DFT results

Q: What does binary-encounter-Bethe (BEB) theory on Hartree-Fock orbitals with an ωB97M-V threshold give for gaseous Hf(OiPr) (name: isopropoxohafnium) (remark: not checked against measurements; its ionization threshold is unsure; Hartree-Fock's electronic state may differ from DFT's)?
A: The Maxwellian electron-impact ionization rate coefficient at T_e = 2 eV is 2.6e-15 m³/s, the Maxwellian electron-impact ionization rate coefficient at T_e = 3 eV is 1.1e-14 m³/s, the Maxwellian electron-impact ionization rate coefficient at T_e = 5 eV is 4e-14 m³/s and the Maxwellian electron-impact ionization rate coefficient at T_e = 10 eV is 1.4e-13 m³/s.

Task: estimate the HSE result for interstitial Si in 4H-SiC [P63mc] (4H polytype, charge -1, spin 1/2, about C1 symmetry, nucleus: Si with 4 C at 1.82 to 1.91 Å and 1 Si at 2.48 Å, 2.48 Å from the atom with the most spin) (remark: this charge is never the stable one).
Answer: local spin population from Voronoi analysis 0.037 electrons, N_s↑ − N_s↓ in the atom's PAW sphere 0.002 electrons, spin-up minus spin-down p occupation in the atom's PAW sphere -0.002 electrons and d-orbital spin population in the atom's PAW sphere 0.013 electrons

Task: estimate the PBE0-D3(BJ)//ωB97X-D3(BJ) result for the gas-phase dissociative ionization e⁻ + MoCp(NH2) → Mo(NH2) + Cp⁺ + 2 e⁻ (remark: not checked against measurements; a structure keeps a stray imaginary mode).
Answer: E_th (thermochemical, 0 K) 11.98 eV

Task: estimate the rev-vdW-DF2 result for the reaction Ti(CH3)Cl* → Ti(CH3)* + Cl* on Si-terminated C54-TiSi2(111) (remark: this method puts whole depositions too far uphill).
Answer: Δ_rE for separately adsorbed species 0.59 eV

Q: What does RPBE//rev-vdW-DF2 give for OH adsorbed on Rh(111) already carrying 9.9 CO adsorbates per square nanometre (1.01 nm² cell) (remark: the same calculation in rev-vdW-DF2 missed its lab check on clean surfaces)?
A: The formation energy ΔE_f with respect to gaseous H2O and H2 is 1.01 eV and the adsorption energy difference from the bare surface (positive if weaker) is 0.48 eV.

Task: estimate the RPBE//rev-vdW-DF2 result for Co(tmeda)Cl adsorbed on Co/Si-terminated CoSi(100) precovered with 15.4 Si per nm² (1.56 nm² cell, tmeda: tetramethylethylenediamine) (remark: the same calculation in rev-vdW-DF2 missed its lab check on clean surfaces; the surface itself rearranges; an adsorbed state may be short-lived; the layer is metastable; it binds differently on the clean surface).
Answer: adsorption energy difference from the bare surface (positive if weaker) 0.01 eV

Task: estimate the DD-PBE0 result for one absorbed water molecule (undissociated or split into a hydroxyl pair) in an amorphous oxide with cation ratio In:Ga:Zn = 2:1:1 (mean over sites beside voids, Fermi level at the conduction band minimum, against water vapour) (remark: a learned potential made the glass; not checked against measurements, and a related check on crystals missed; without dispersion).
Answer: formation energy (charge 0, as two hydroxyls) -0.94 eV and formation energy (charge 0, as a whole molecule) -0.40 eV

Q: What does PBEsol ΔSCF on r²SCAN+rVV10 geometries give for an O atom (bonded to Mo) of gaseous tetrachlorooxomolybdenum (MoOCl4) (isolated molecule) (remark: its lab check passed, but lacked some of these elements)?
A: The O 1s core ionization energy (vacuum-level reference, calibrated using one measured peak) is 539.12 eV and the ΔE_B(O 1s) relative to O bound to 2 H in H2O(g) is -0.79 eV.

Task: estimate the r²SCAN+rVV10 result for polar Pca2₁ ZrO2 containing Pb on 3.12% of cation sites together with compensating O-site vacancies on 1.56% of O sites (stress-free, one quasi-random Zr31PbO63 cell, single domain, axis 1 the long one and 3 along the polarization as counted from fluorite) (remark: not checked against measurements).
Answer: elastic stiffness C44 84 GPa, elastic stiffness C55 84 GPa and elastic stiffness C66 115 GPa

Q: What does HSE06 on r²SCAN+rVV10 geometries give for orthorhombic Pca2_1 Hf0.5Zr0.5O2 with Y and Sc on 3.12% and 3.12% of the cation sites and compensating V_O on 1.56% of the O sites (stress-free, one quasi-random Hf15Zr15YScO63 cell, lowest unconstrained path found for polarization reversal in 32 formula units)?
A: The calculated bandgap energy (at the transition state) is 5.35 eV.

Task: estimate the RPBE//rev-vdW-DF2 result for Ti(CH3)2Cl2 dissociation into Ti(CH3)Cl2 and CH3 on the Al-terminated (110) surface of γ-TiAl (remark: may include the slab's own magnetism).
Answer: reaction barrier measured from the adsorbed reactant 0.64 eV

Q: What does PBE0-D3(BJ)//ωB97X-D3(BJ) give for the gas-phase ligand exchange Ir(acac)(CO)2 + AlI3 → IrI(CO)2 + Al(acac)I2 (acac: acetylacetonate) (remark: not checked against measurements)?
A: The enthalpy change of the reaction at 298 K is -71.8 kJ/mol.